Simulation summary

a Si dangling bond (backed by two N and one O) near the interface of Si4O5N2 on Si(001), 1.9 Å into the amorphous Si4O5N2 from interface 1, total charge +1, reaction: Si-H + H on an anion → bare Si + H2; HISS + transition-state theory with a kT/h prefactor (remark: one path at one site in one model; the bonds that change differ from those named; the reactants have a lower arrangement; not checked against measurements); log10 of the zero-point-corrected forward rate per second (at 125 °C) 0.7; log10 of the zero-point-corrected forward rate per second (at 400 °C) 5.9